Simulation summary

With HSE06@PBE, we obtain for a neutral Ge-on-Zr antisite in ZrGeO4 (I41/a) (24-atom cell) a calculated widest gap near the Fermi level of 3.530 eV and a calculated gap between filled and empty levels of 3.530 eV.
Calculations on the (11-20) facet of yttrium aluminum nitride (YAlN2) (P3m1) (6.9 Å thick) with PBE0@PBE yield a calculated band gap of 3.6 eV.
Calculations on C substituting for N in GaAlN2 (R-3m) (12.5% C) with r2SCAN yield a net spin moment of the cell of 0.997 μB and a largest spin moment on one atom of 0.176 μB.
With LDA, we obtain for neutral V_Se in t-Se (27-site supercell, all Δμ = 0 relative to the elemental phases) (remark: doubtful: it includes the strain energy of another functional's geometry) a formation energy of 1.4 eV.